BaLaNO [R3m], (10-10) in-plane biaxial strain of +1.5% by PBEsol -> E_strained − E_unstrained 1.828 meV/atom, mean in-plane stress σ∥ (positive = tensile) 1.587 GPa
LiTlZrF6 [P312], +1.5% biaxial strain in the (0001) plane by r²SCAN -> E_strained − E_unstrained 1.230 meV/atom, mean in-plane stress σ∥ (positive = tensile) 0.757 GPa
PtNi [R-3m], (11-20) in-plane biaxial strain of +1% by MEAM (force field) -> E_strained − E_unstrained 2.738 meV/atom, mean in-plane stress σ∥ (positive = tensile) 3.301 GPa
ordered Ge0.75Si0.25 [P3m1], (0001) in-plane biaxial strain of +2% by AM05 -> E_strained − E_unstrained 9.543 meV/atom, mean in-plane stress σ∥ (positive = tensile) 3.258 GPa